Simulation summary

Formula, Case, Theory, Remark, ²⁷Al isotropic hyperfine coupling constant [MHz], ²⁷Al dipolar hyperfine coupling b (A∥ = a_iso + 2b) [MHz]
AlN, "complex of Si on the Al site and a N interstitial, charge -1, spin 1/2, about C1 symmetry, nucleus: Al with 4 N at 1.86 to 1.90 Å, 4.98 Å from the atom with the most spin", r²SCAN on HSE06 geometries, this charge is never the stable one; the isotropic part lacks core polarization, 26.6, 1.07